When iron cobalt germanide (Fe2CoGe) (space group C2/m) is calculated with HSE12s, the N(E) within ~0.4 eV of EF is 0.337 states/eV per atom, the spin polarisation in the vicinity of the Fermi level is -26.89 % and the maximum spin magnetic moment on a single atom is 3.417 μ_B.
When YZr4O9 (space group P1) (at 7.5 GPa) is calculated with r2SCAN+D3(BJ), the N(E) within ~0.4 eV of EF is 0.283 states/eV per atom.
We ran HSE06 on Pt4S2SeOTe4 (space group Cm) and found that its N(E) within ~0.4 eV of EF is 0.158 states/eV per atom.
We ran LDA on Ta5Ag intermetallic (space group P2/m) and found that its N(E) within ~0.4 eV of EF is 1.005 states/eV per atom.
We ran LDA on A15 Mo3Ge and found that its N(E) within ~0.4 eV of EF is 0.459 states/eV per atom.
When W4Mo2C3Si3 (space group P3m1) is calculated with LDA (VWN), the N(E) within ~0.4 eV of EF is 0.428 states/eV per atom.
When LuPd2Au intermetallic (space group C2/m) is calculated with HSE06, the N(E) within ~0.4 eV of EF is 0.175 states/eV per atom.
We ran LDA on ZrScRu2Co4C2 (space group I4/mmm) and found that its N(E) within ~0.4 eV of EF is 0.586 states/eV per atom, its spin polarisation in the vicinity of the Fermi level is -12.21 % and its maximum spin magnetic moment on a single atom is 0.243 μ_B.
We ran optPBE-vdW on zinc nitride (Zn3N2) (space group C2/m) and found that its N(E) within ~0.4 eV of EF is 0.034 states/eV per atom.
We ran r2SCAN on rock-salt InAs and found that its N(E) within ~0.4 eV of EF is 0.492 states/eV per atom and its largest normal-mode wavenumber at the simulation cell's Brillouin-zone center is 171.7 cm⁻¹.
We ran r2SCAN on barium strontium platinum iodide (BaSr3Pt2I2) (space group Pm) and found that its N(E) within ~0.4 eV of EF is 0.425 states/eV per atom, its G_VRH is 14.31 GPa, its aggregate Young's modulus Y (VRH) is 37.18 GPa, its largest normal-mode wavenumber at the simulation cell's Brillouin-zone center is 142.0 cm⁻¹, its ν_VRH is 0.299 and its longitudinal sound speed in the polycrystalline material is 2.794 km/s.
When lanthanum ruthenium silicide (LaRuSi) (space group P4/nmm) is calculated with r2SCAN+SOC, the N(E) within ~0.4 eV of EF is 0.653 states/eV per atom.
When lead germanide (PbGe5) (space group Cm) is calculated with LDA, the N(E) within ~0.4 eV of EF is 0.130 states/eV per atom.
When manganese zinc germanide (MnZnGe) (space group I4/mmm) is calculated with vdW-DF-cx, the N(E) within ~0.4 eV of EF is 0.453 states/eV per atom, the spin polarisation in the vicinity of the Fermi level is -25.80 % and the maximum spin magnetic moment on a single atom is 2.267 μ_B.
When Yb3LuCo8 intermetallic (space group P-4m2) is calculated with optB88-vdW (remark: 4f moments left out), the N(E) within ~0.4 eV of EF is 1.311 states/eV per atom, the spin polarisation in the vicinity of the Fermi level is -40.52 % and the maximum spin magnetic moment on a single atom is 0.856 μ_B.
When TaNb5V4 intermetallic (space group Amm2) is calculated with LDA, the N(E) within ~0.4 eV of EF is 1.502 states/eV per atom.